Computed values

PET-MAD-S 1.6 (machine-learned potential) gives Mg3ZnSi4As8 (P1) a bulk modulus B0 of 62 GPa.
SevenNet-l3i5 (machine-learned potential) predicts that AlNiZnHf (F-43m, no. 216) has a bulk modulus B0 of 122 GPa.
DFT (PBEsol) predicts that ordered YCoSi0.5Ge0.5 (Imma, no. 74) has a bulk modulus B0 of 104 GPa.
PET-OMAD-S (machine-learned potential) gives MnTa (Pm-3m, no. 221) a bulk modulus B0 of 237 GPa.
PET-OMat-S (machine-learned potential) predicts that VRbOCl4 (C2, no. 5) (remark: doubtful: it relaxed to a cell whose proportions differ from the given one's by over 8%) has a bulk modulus B0 of 5 GPa.
MACE-MPA-0 (machine-learned potential) gives Ga7PBi6 (I-4m2, no. 119) a bulk modulus B0 of 45 GPa.
rVV10 predicts that TaNbTiSnS8 (P-1) has a bulk modulus B0 of 37 GPa.
HSE06 hybrid DFT gives AlMg3Ba2 (R-3m, no. 166) a bulk modulus B0 of 26 GPa.
PET-MAD-S 1.6 (machine-learned potential) predicts that MgBaSF2 (P4mm, no. 99) has a bulk modulus B0 of 60 GPa.
SevenNet-0 (machine-learned potential) gives Al3PtTa2 (P3m1, no. 156) (remark: doubtful: it relaxed to a cell whose proportions differ from the given one's by over 8%) a bulk modulus B0 of 141 GPa.
DFT (PBEsol) predicts that YPt2Cu (P4/mmm) has a bulk modulus B0 of 164 GPa.
DFT (PBEsol) gives InAsO3 (R3m, no. 160) a bulk modulus B0 of 83 GPa.
PET-OMat-S+D3(BJ) (machine-learned potential) predicts that MgCdZn4O6 (Pmm2) has a bulk modulus B0 of 125 GPa.
SevenNet-0 (machine-learned potential) gives AlMgSr2 (P4mm, no. 99) a bulk modulus B0 of 15 GPa.
PET-MAD-S 1.6 (machine-learned potential) predicts that In4AuPtSc6 (I4/mmm, no. 139) has a bulk modulus B0 of 69 GPa.
EAM (force field) predicts that Cu7Co (Fmmm, no. 69) has a bulk modulus B0 of 134 GPa.